Crystal & Space group & System & experiment & Functional & Result \\
\hline
Hf2TiS4Se2 & P3m1 & on the lattice of Hf2SnS4Se2 & - & SevenNet-l3i5+D3(BJ) (machine-learned potential) & lowest Γ-point phonon frequency excluding acoustic modes (imaginary reported as negative) 17.98 1/cm \\
Ta2Si & I4/mcm & - & - & optB88-vdW & lowest Γ-point phonon frequency excluding acoustic modes (imaginary reported as negative) 96.83 1/cm \\
Pt2GeSi & Fm-3m & - & - & MACE-MPA-0 (machine-learned potential) & lowest Γ-point phonon frequency excluding acoustic modes (imaginary reported as negative) 27.75 1/cm \\
Ga2AlB2As5 & R3m & - & - & PBEsol & lowest Γ-point phonon frequency excluding acoustic modes (imaginary reported as negative) 47.44 1/cm \\
Sc2InN3 & Immm & at 15 GPa & - & BEEF-vdW & lowest Γ-point phonon frequency excluding acoustic modes (imaginary reported as negative) 151.4 1/cm \\
MoSi & No. 129 & - & - & LDA & lowest Γ-point phonon frequency excluding acoustic modes (imaginary reported as negative) 224.5 1/cm \\
Mo3S6Te2Ti & No. 156 & - & - & r2SCAN+D3(BJ) & lowest Γ-point phonon frequency excluding acoustic modes (imaginary reported as negative) 18.07 1/cm \\
MgSe & No. 136 & -0.8% biaxial strain in the (100) plane & unstrained MgSe (phase not stated): refractive index = 2.48 (at 589 nm); unstrained MgSe (rock salt, Fm-3m): electronic permittivity = 5.9 & r2SCAN+D3(BJ) & lowest Γ-point phonon frequency excluding acoustic modes (imaginary reported as negative) 25.11 1/cm; average ε_∞ 4.087; zero-frequency electronic refractive index (directional average) 2.022 \\
AlGa2PSb2 & No. 156 & +1% biaxial strain in the (10-10) plane & - & r²SCAN & lowest Γ-point phonon frequency excluding acoustic modes (imaginary reported as negative) 48.11 1/cm \\
Ge7Si4Sn & No. 1 & -0.8% biaxial strain in the (001) plane & - & PBEsol & lowest Γ-point phonon frequency excluding acoustic modes (imaginary reported as negative) 60.07 1/cm \\
P4Ru & No. 20 & - & - & r²SCAN & lowest Γ-point phonon frequency excluding acoustic modes (imaginary reported as negative) 147.0 1/cm \\
La2O6SnSr & No. 148 & -4.5% uniaxial strain along [11-20], other dimensions held & - & PBEsol & lowest Γ-point phonon frequency excluding acoustic modes (imaginary reported as negative) 100.3 1/cm; average ε_∞ 4.415; zero-frequency electronic refractive index (directional average) 2.101 \\